Simulation summary

rhombohedral AgCu6 [R-3m, no. 166] by MACE-MPA-0 (machine-learned potential) (remark: without LO-TO splitting) => highest zone-center phonon frequency 211 cm⁻¹
hexagonal ordered GaTe0.5Se0.5 [P63mc, no. 186], +1.6% isotropic strain within the (0001) plane by rev-vdW-DF2 (remark: without LO-TO splitting) => highest zone-center phonon frequency 277 cm⁻¹